Calculated properties

hybrid DFT (HSE06) predicts that a Te substitutional in c-silicon (charge state +1, 1 unpaired electron) (remark: from a small supercell, whose images affect the defect strongly) has an on-site force constant of Te along the softest direction of 8.9 eV/Å², a middle eigenvalue of the on-site force-constant matrix of Te of 8.9 eV/Å² and a Te self-force constant along the stiffest principal axis of 9.7 eV/Å².

DFT (PBEsol) predicts that Te on As's site in zinc-blende GaAs [F-43m] (charge +1) has an isotropic on-site force constant of Te of 8.1 eV/Å².